Computed values

## wurtzite AlN [P63mc], H_{i}–Ti_{Al} complex, charge -2, spin 1, about Cs symmetry, nucleus: H with 1 Ti at 1.76 Å and 2 Al at 1.78 Å, part of the defect, 1.76 Å from the atom with the most spin
HSE06 results
¹H isotropic hyperfine coupling constant: -17.1 MHz
¹H dipolar hyperfine coupling T (A∥ = a_iso + 2T): 9.40 MHz
N↑ − N↓ in the atom's Voronoi cell: 0.101 electrons
PAW-sphere s spin population of the atom: -0.008 electrons
Np↑ − Np↓ in the atom's PAW sphere: 0.003 electrons

## a bilayer of BiTeI (Te-Bi-I from the bottom) on BiTeI (I-Bi-Te from the bottom) sliding from AcB CbA to AcB AcB stacking, sites lettered from the bottom, anions in capitals
r2SCAN+rVV10 results
remark: not checked against measurements
fixed lattice constant (a = a_monolayer): 4.352 angstrom
magnitude of the electrostatic potential step across a lone BiTeI layer on this lattice: 0.380 V
interlayer binding energy (in AcB AcB stacking): 15.55 meV/Å²
sliding barrier (out of AcB AcB stacking): 32.29 meV per unit cell
sliding barrier per area (out of AcB AcB stacking): 1.968 meV/Å²
sliding barrier (out of AcB CbA stacking): 15.41 meV per unit cell

## amorphous In-Ga oxide (In:Ga = 1:5), O atom (bonded to 3 Ga at 1.83 to 2.02 Å), defect-free, quenched sample 6
r2SCAN with semicore states results
remark: such values missed their lab check; a learned potential made the glass
¹⁷O quadrupole coupling constant (C_Q): 4.15 MHz

## zinc-blende BP [F-43m], Ni_{i} center, charge state q = 0
r2SCAN + T-matrix results
remark: not checked against measurements
first (lowest) phonon-scattering resonance frequency, from phase shifts, whether sharp or broad: 2.8 THz

## amorphous In-Ga-Zn oxide (In:Ga:Zn = 1:2:1), nearest metal to an H on metal at interstitial H (charge -1)
LAK ΔSCF on r2SCAN geometries results
remark: not checked against measurements; a learned potential made the glass; some sites include a lasting rearrangement of the glass; most sites probably have a lower form
1σ spread of the In 3d core-level binding-energy shift over 4 sites where that atom is In: 0.31 eV

## β-Si3N4(0001) at surface densities of 6.0 F nm⁻² and 6.0 NH nm⁻², etch step (*N)2SiF2 + COF2(g) → (*N)SiF3 + *N(COF) (COF2 breaking the Si-N back bond; once the site has reacted with 1 HF; the site also has a dative bond to *NH2), in-plane cell area of 1.50 nm²
r2SCAN+rVV10 results
remark: not checked against measurements; other bonds change too
product energy relative to the separated reactants at the best site found: -0.50 eV

## amorphous InGaZnO4 with a surface OH density of 6.9 nm⁻², band of the In-O stretch of OH bonded to Hf and In (one mode per cell) at the reacting site after the step O-HfCl3* + H2O → O-HfCl2(OH)* + HCl (earlier: HfCl4 binds at O-H and loses Cl as HCl), simulation cell of 1.2 nm²
PBEsol results
remark: not checked against measurements; one small patch, and a learned potential made the glass; other bonds also changed, which the equation doesn't show; the product may have lower forms; rough, from few k-points
absolute IR intensity A per cell (E ∥ surface, both directions summed): 200 km/mol

## ZB InP, W_{In} center, charge state q = 0, spin S = 1/2, defect density 1×10²⁰ cm⁻³
r2SCAN + T-matrix and Boltzmann transport results
remark: this method missed its lab check; leaves out scattering by the defect's spin or reorientation; sensitive to a small gap between the defect's levels
average phonon-defect scattering rate at 0.5 THz: 0.047 ns⁻¹
average phonon-defect scattering rate at 1 THz: 0.74 ns⁻¹
average phonon-defect scattering rate at 1.5 THz: 14 ns⁻¹
average phonon-defect scattering rate at 2 THz: 62 ns⁻¹
average phonon-defect scattering rate at 3 THz: 40 ns⁻¹

## diffusion of the Si self-interstitial along the coincidence interface of Si-terminated CoSi2(111) with Ta-terminated WC-type TaN(0001), 7:12 surface unit cells, twist angle 10.9°, in-plane strain in TaN of -2.2% and -2.2%
r²SCAN results
remark: this method missed its lab check; an idealized interface; may depend on the cell's width; the defect's lowest form includes an antisite, and might come apart
defect segregation energy with respect to bulk CoSi2 (negative = bound): -0.52 eV

## (111)-oriented β-PbF2 surface, reaction Pb* + F* + H(Me2amd)(g) → Pb(Me2amd)* + HF(g) (Me2amd = N,N'-dimethylacetamidinate) at a top Pb atom (originally bonded to 7 F), cell area 1.35 nm²
RPBE//r2SCAN+rVV10 results
remark: not checked against measurements; may include a rearrangement of the surface
reaction energy for uptake of the ligand: 2.46 eV

## bare W(110) slab, surface W atom (bonded to H and 10 W, and to C of the adsorbate; level with the adsorbate-free surface's top heavy atom; one of 2 alike) beside the adsorbed product of the step AlMe2(OiPr) → AlMe(OiPr)* + Me*, adsorbate coverage of 0.88 per nm²
r2SCAN on r2SCAN+rVV10 geometries results
remark: the product may have lower forms
Q_Bader of W (ground state): 0.13 e
q_Bader(W) with the core hole (hole charge included): -0.45 e

## Ti2AlC [P63/mmc], bound Ar–vacancy pair, with the vacancy on the Ti site,, Ar coordination: 5 Ti + 7 Al, one Al atom shifted from Al site to Ti site
PBEsol on rescaled r2SCAN geometries results
remark: not checked against measurements; the lone vacancy reconstructs, with one Al atom moved from its own site to a site of Ti
vacancy trapping energy of interstitial argon neglecting zero-point energy (positive when trapping is favorable): 3.78 eV
zero-point-corrected vacancy binding energy E_bind of interstitial Ar (ZPE from r2SCAN, positive when binding is favorable): 3.80 eV

## unmodified ZrO2(-111) in the monoclinic phase, ordered monolayer of the thiol C11H25NS (R-SH → RS* + H*, R = 11-aminoundecyl, H* on a surface anion)
r2SCAN+rVV10 on rev-vdW-DF2 geometries results
remark: not checked against measurements; a small difference, which magnifies errors; at one density or more, protons moved, so the layer isn't quite the equation's product
reaction energy per additional molecule as coverage goes from 2.25 to 4.51 nm⁻² (negative if favourable): -1.8 eV

## reactant-side complex (gas-phase oxidative addition, Ru(CO)4 + HF → RuHF(CO)4), spin singlet
PW6B95-D3(BJ)//ωB97X-D3(BJ) results
remark: not checked against measurements
relative enthalpy ΔH at 298 K (isolated reactants taken as zero): -22.1 kJ mol⁻¹

## Y substituting for Ni in amorphous Ni55W45, averaged over sites
r²SCAN results
remark: not checked against measurements; a learned potential made the glass; some hops differ from the host atom's; only 1 site gave a value; sites were chosen for an easy hop of the host's atom
binding energy with an adjacent nickel vacancy, positive when binding is favorable: -0.21 eV

## Cl-doped rutile GeO2 (P42/mnm) with 2.08% of the O sites substituted (1.5×10²¹ cm⁻³), neutral dopants in a periodic supercell, undoped r2SCAN lattice parameters, without SOC
LAK on r2SCAN geometries results
remark: the same calculation in HSE06 missed its lab check
computed shift in band-gap energy when the undoped host is given as many electrons, balanced by a uniform positive background charge: 0.005 eV
optical gap widening in a charged cell of the undoped host with as many extra electrons and a uniform positive background: 1.509 eV
optical effective mass of the undoped host with the same number of electrons added in a jellium background: 0.489 mₑ
intraband plasma frequency of the pure host at equal electron doping with a homogeneous neutralizing background: 2.05 eV

## unsupported ultrathin film of rutile-phase GeO2 (P42/mnm) consisting of 6 cation planes parallel to (101), p(2×1), both faces with 1 O replaced by 2 F apiece, per 46 Å² cell
r2SCAN+rVV10 results
remark: not checked against measurements
surface stress σs parallel to the 8.81 Å side of the cell (+ tensile, − compressive): -1.80 N/m
surface stress ⊥ 8.81 Å cell edge (+ tensile, − compressive): 0.95 N/m
magnitude of the shear component of the surface stress along the 8.81 Å axis: 0.83 N/m

## MoN [Pnma], Cd_{N} center
r²SCAN results
Bader charge on Cd: -0.31 e
Cd site moment, m(Cd): 0 μB
relaxation volume: 16.1 Å3
minimum Cd-Mo distance: 2.45 angstrom
minimum Cd-N distance: 2.82 angstrom

## the reaction TaCp(CO)4(g) + 2 SiH4(g) → TaSi2(s) + 5/2 C2H4(g) + 4 CO(g) + 3/2 H2(g)
CCSD(T) with measured sublimation enthalpies and rev-vdW-DF2's formation energy of the solid results
enthalpy change of the reaction at 298 K: 0.34 eV

## the reaction H2O* + O* → 2 OH* on Si-terminated HfSi(210) (axes b < c < a)
optB88-vdW//rev-vdW-DF2 results
remark: the same calculation in rev-vdW-DF2 missed its lab check
E_act vs. separately adsorbed reactants: 0.47 eV

## hydroxylated α-Al2O3(0001) surface with 15.3 nm⁻² of bridging OH, reaction O-H* + O-Mg(OH)* → (O)2Mg* + H2O (condensation; following O-H* + MgCp2 → O-Mg(C5H5)* + CpH and then O-Mg(C5H5)* + H2O → O-Mg(OH)* + CpH; the grafted Mg is bonded to one O and two OH of the surface), simulation cell of area 1.37 nm²
r2SCAN+rVV10 results
highest occupied level of the slab relative to the vacuum level before the reaction: -5.52 eV
slab LUMO energy relative to vacuum before the reaction step: -0.88 eV
change in outward electric dipole moment per cell on forming the activated complex from the unreacted surface: 0.35 e Å

## rock-salt TaC [Fm-3m], Au on Ta's site next to a vacancy of Ta, in the lowest form on its migration path
r²SCAN results
remark: a rival form or path lies close; not checked against measurements
lowest eigenvalue of the elastic dipole tensor (positive for lattice expansion): 6.7 eV
second-largest principal component of the elastic dipole tensor (positive if the defect expands the lattice): 8.6 eV
highest principal component of the elastic dipole tensor, P_max (positive for expansion of the host): 20.6 eV

## FE Hf0.5Zr0.5O2(111) (Pca2_1) between (111)-oriented rhodium plates with no voltage across them, 6 cation planes thick, ordered alloy, fcc Rh strained to fit the film, abrupt single-domain model, polarization counted from cubic fluorite, with 1/2 H added for each outermost cation at its top interface, polarized toward the top interface
LDA on r2SCAN+rVV10 geometries results
remark: not checked against measurements
through-thickness electric field in the film (positive along P, negative against it): 0.5 MV/cm

## surface-bound Ir(CF3C(O)CC(CF3)O)(CO)2 on iridium (100)
optB88-vdW//rev-vdW-DF2 results
remark: the same calculation in rev-vdW-DF2 missed its lab check
E_form (ref. Ir(s), CH4(g), H2O(g), HF(g), H2(g)): 10.39 eV